crystal	symmetry	system	functional	remark	result
MgRuIn	Pmmm	-	PBEsol	without LO-TO splitting	top zone-centre optical mode 313 cm-1
In2Ga2BAs5	I-4m2	under uniaxial strain of +1.5% in the [110] direction	PBEsol	-	atomic volume 22.8 Å^3/atom
Ru2PtAl3	P4/mmm	-	PBEsol	-	in-plane ρ_0 × λ (⊥ c) 9.058 10⁻¹⁶ Ω m²; ρλ along the c-axis 20.42 10⁻¹⁶ Ω m²; Poisson's ratio (Hill) 0.290; polycrystalline longitudinal sound velocity 6.005 km/s; shear sound speed (polycrystalline) 3.264 km/s; θ_D^el 455.7 K
Zn3Be3Se5Te	P3m1	-	PET-OMAD-S (machine-learned potential)	-	formation energy -0.64 eV/atom